Calculated properties

- 3C-SiC in F-43m, Be on Si's site, 3C polytype, charge -1, spin 1/2, about C3v symmetry, nucleus: Si with 4 C at 1.88 to 1.89 Å, 3.47 Å from the atom with the most spin, mean of 3 alike: DD-PBE0 on HSE06 geometries (remark: the isotropic part lacks core polarization) isotropic part of the ²⁹Si hyperfine tensor 3.03 MHz, anisotropic ²⁹Si hyperfine constant b (A∥ = a + 2b) -0.30 MHz
- Si, N_Si–Se_Si, charge 0, spin 1/2, about C3v symmetry, nucleus: Si with 4 Si at 2.35 to 2.37 Å, 3.75 Å from the atom with the most spin, mean of 6 alike: r²SCAN on HSE06 geometries (remark: the cell is far too small for this state; sensitive to the k-mesh; the isotropic part lacks core polarization) isotropic part of the ²⁹Si hyperfine tensor -13.4 MHz, anisotropic ²⁹Si hyperfine constant b (A∥ = a + 2b) -0.66 MHz